DFT results

At the WC level, Mg$_{2}$SnTe$_{4}$ [I$\bar{4}$2m] shows a ΔE$_{f}$ of -0.5 eV/atom.

According to hybrid DFT (HSE06), tellurium [P3$_{1}$21] (+1.8% shear, axes [11$\bar{2}$0] and [1$\bar{1}$00]) (remark: doubtful: the cell may not be fully relaxed) has a nearest-neighbor distance averaged over all atoms of 2.795 Å, a distance from tellurium to the closest atom in its first coordination shell of 2.795 Å and a longest Te bond length in the first coordination shell of 2.796 Å.